First-principles data

Compound, Space group, System, Functional, Result
Mg2NiZn2Ge, C2/m, -, RPBE, adsorption energy of atomic hydrogen at the GGA-RPBE level -0.03 eV
DyCo2Ga, "Pmma, orthorhombic", -, DFT (r2SCAN), V/N 16.3 Å³/atom
Ba7LaIn4Ta4O24, "P-42m, tetragonal", neutral vacant oxygen site (Va(O)), DFT (r2SCAN), total magnetic moment change ΔM upon vacancy formation 2 μ_B
ThV26, Im-3m, (110) surface, DFT (r2SCAN), surface energy 2.19 J m⁻²
S, P3221, (10-10) surface, r2SCAN+rVV10, surface energy 0.16 J m⁻²
MgBr2, P-31m, -, DFT (r2SCAN), bulk elastic modulus 40 GPa
InAlI3, P21/c, -, DFT (r2SCAN), V/N 41.6 Å³/atom
Sn2TeSe, R-3m, -, r2SCAN+rVV10, V/N 29.1 Å³/atom
KAu, P213, -, DFT (r2SCAN), V/N 31.5 Å³/atom
La2Th, "P-3m1, trigonal", (01-11) face, r2SCAN+rVV10, surface energy 0.99 J m⁻²
Ca19Pb3HgSn6As8Se16, "R-3m, rhombohedral", -, r2SCAN+rVV10, E_f -1.57 eV per atom
HfNi4Ag, "F-43m, cubic", -, DFT (r2SCAN), net magnetic moment μ 0.00 μB per atom
triclinic CaGe2O5, -, -, hybrid DFT (HSE06), theoretical bandgap 4.61 eV
AgPSe, "Pnma, orthorhombic", -, DFT (r2SCAN), V/N 22.8 Å³/atom
chalcopyrite cadmium silicon phosphide, -, -, an optimally tuned hybrid (PBE-based), tuned short-range exact-exchange admixture 22.7 %; spread of the WF selected for tuning 3.26 Å²
PbMg15Te16, "I-43m, cubic", -, DFT (r2SCAN), bulk elastic modulus 36 GPa